DFT results

MACE-MPA-0 (machine-learned potential) run on WC-type molybdenum monocarbide finished: C44 = 111.2 GPa, VRH Poisson's ratio = 0.324, speed of sound (longitudinal, polycrystalline) = 8.021 km/s, polycrystalline shear wave velocity = 4.096 km/s, elastic-constant Debye temperature T_D = 628.4 K [experimental value: MoC (phase not stated): Poisson's ratio = 0.2038 (298 K, sample density 7.60 g/cm3, not fully dense), Debye temperature = 620 K]